Simulation summary

MACE-MPA-0 (machine-learned potential) run on CsPdF6 (space group R-3m, No. 166), iridium substituting for palladium (IrPd), 1/8 substitution finished: energy of substitution = -3.11 eV
PBE0 run on stannite-type Cu2HgSnSe4, chlorine substituting for selenium (ClSe), 1/16 substitution finished: theoretical largest energy gap near the Fermi level = 0.786 eV, theoretical electronic gap between occupied and empty levels = 0.786 eV, cell spin magnetic moment = 1 μB, max. atomic spin moment ms = 0.186 μB [observed: undoped Cu2HgSnSe4 (tetragonal, I-42m): band gap = 0.17 eV]
HSE run on TaW4Si10 (space group I4/mmm, No. 139), rhenium substituting for tungsten (ReW) (site 1 of 2), x_Re = 12.5% finished: density of electronic states g(E) within roughly 0.4 eV on either side of the Fermi level = 0.117 states/eV per atom
r²SCAN run on ZrCu5Al7 (space group C2, No. 5), neutral copper-on-aluminum antisite defect (CuAl) (next to 6 Al and 4 Cu), calculated in a cell of 26 atoms finished: density of electronic states g(E) within roughly 0.4 eV on either side of the Fermi level = 0.256 states/eV per atom
r²SCAN run on hexagonal tungsten disilicide finished: bulk modulus K = 238 GPa [observed: WSi2 (I4/mmm): bulk modulus = 222 GPa]
GGA-PBEsol run on WMo3S4Se4 (space group Imm2, No. 44), iron substituting for molybdenum (FeMo) (next to 3 S and 3 Se), 1/6 substitution finished: cell spin magnetic moment = 2 μB, max. atomic spin moment ms = 2.030 μB
r²SCAN run on PdAuSn (space group I4mm, No. 107), (110) surface plane, 10.0 Å thick film finished: ⟨dNN⟩ = 2.771 Å, vertical distance between the film's topmost and bottommost nuclei = 7.866 Å, separation of the closest pair of atoms = 2.696 Å
DD-r²SCANH run on K2TeI4 (space group I4/mmm, No. 139) finished: theoretical band gap Eg = 3.14 eV
r²SCAN run on Pd6SiSb2 (space group P-62m, No. 189), (10-10) surface plane, 12.1 Å thick film finished: density of electronic states g(E) within roughly 0.2 eV on either side of the Fermi level = 0.211 states/eV per atom
BLYP run on In4Ga2PAs5 (space group Pmm2, No. 25), neutral indium vacancy (VIn) (site 3 of 4), calculated in a cell of 24 atoms finished: theoretical electronic gap between occupied and empty levels = 0.000 eV
HSE run on Pd2Te3 (space group R-3m), (11-20) surface, 6.0 Å film finished: theoretical band gap Eg = 0.00 eV
HSE run on Rb2ScInCl6 (space group R-3, No. 148), neutral chlorine vacancy (VCl), calculated in a cell of 30 atoms finished: theoretical largest energy gap near the Fermi level = 2.538 eV, theoretical electronic gap between occupied and empty levels = 1.431 eV, cell spin magnetic moment = 1 μB, max. atomic spin moment ms = 0.233 μB
GGA-PBEsol run on IrCo8 (space group I4/mmm, No. 139), (001) surface plane, 7.0 Å thick film finished: ⟨dNN⟩ = 2.381 Å, vertical distance between the film's topmost and bottommost nuclei = 5.336 Å, separation of the closest pair of atoms = 2.355 Å
r²SCAN+rVV10 run on Ba2RhAgN (space group P4/mmm, No. 123), phosphorus substituting for nitrogen (PN), 1/6 substitution finished: density of electronic states g(E) within roughly 0.4 eV on either side of the Fermi level = 0.391 states/eV per atom
r²SCAN+SOC run on TiNi3Si8 (space group C2/m) finished: density of electronic states g(E) within roughly 0.4 eV on either side of the Fermi level = 0.359 states/eV per atom
r²SCAN run on BaSr3Pd (space group Pm-3m, No. 221), silver substituting for palladium (AgPd), x_Ag = 25% finished: lattice constant a = 6.201 Å, average bond length at the dopant site (6 nearest neighbors) = 3.192 Å, relative change in mean atomic volume = 2.289 %
HISS run on Ag8In3 (space group C2/m, No. 12), (110) surface plane, 7.4 Å thick film (remark: doubtful) finished: density of electronic states g(E) within roughly 0.2 eV on either side of the Fermi level = 0.340 states/eV per atom
GGA-PBEsol run on TiNbFe4 (space group P-3m1, No. 164), (10-10) surface plane, 4.0 Å thick film (remark: doubtful) finished: magnetization M = 1.06 μ_B/atom
HSE run on Sn2SiSeS3 (space group Cm, No. 8) finished: average volume per atom = 29.0 Å3/atom
r²SCAN run on InCuGa2O4 (space group C2/m, No. 12), neutral indium vacancy (VIn), calculated in a cell of 32 atoms finished: density of electronic states g(E) within roughly 0.4 eV on either side of the Fermi level = 0.095 states/eV per atom
r²SCAN run on MgY3Ni8 (space group Cm, No. 8), neutral nickel vacancy (VNi) (site 2 of 4), 36-atom simulation cell, with respect to the elemental phases finished: formation energy = 1.96 eV
GGA-PBEsol run on Ta2CoSi2 (space group C2/m, No. 12), (100) surface plane, 4.2 Å thick film finished: surface energy σ = 2.77 J/m^2
GGA-PBEsol run on Si2GeC2 (space group Cm, No. 8) finished: formation energy = 0.11 eV/atom
HSE run on SrCaCr2O8 (space group I-4m2, No. 119) finished: formation energy = -2.20 eV/atom